r²SCAN+rVV10 with HSE06 band edges gives Fm-3m Xe(100) on Fd-3m Ge(100) a VBO (Xe relative to Ge) of -3.82 eV and a CBO (Xe relative to Ge) of 2.48 eV.
r²SCAN+rVV10 predicts that Immm K2PtS2(011) on Fd-3m Ge(100), fit 2 has a work of separation of 0.440 J m⁻², a closest atomic contact across the interface of 2.59 angstrom and an interfacial dipole of -2.61 eV.
r²SCAN+rVV10 with HSE06 band edges predicts that 4H SiC(10-10) on Pnma SrCaSn(100), fit 2 has a VBO (SiC relative to SrCaSn) of -1.67 eV and a CBO (SiC relative to SrCaSn) of 0.851 eV.
r²SCAN+rVV10 gives PbS(100) deposited on tetragonal PbTiO3(210) a closest atomic contact across the interface of 2.33 angstrom and an interfacial dipole of 0.194 eV.
r²SCAN+rVV10 gives CaF2(111) deposited on ThO2(111) a work of separation of 1.64 J m⁻², a closest atomic contact across the interface of 2.37 angstrom and an interfacial dipole of -0.00882 eV.
r²SCAN with hybrid band edges predicts that the GaN–amorphous Hf0.9Lu0.1O1.95 interface (remark: a learned potential made the glass) has a VBO (barrier for holes from GaN into Hf0.9Lu0.1O1.95) of 1.21 eV.
r2SCAN predicts that the (10-11) face of Fe6 Ge6 Ti1 in P6/mmm, #191 has a γ_surf of 1.44 J m⁻².
r²SCAN+rVV10 gives NiSi(001) deposited on InGaP2(100) [zincblende (110)] (remark: this method failed a lab check: work of separation) a work of separation of 1.69 J m⁻².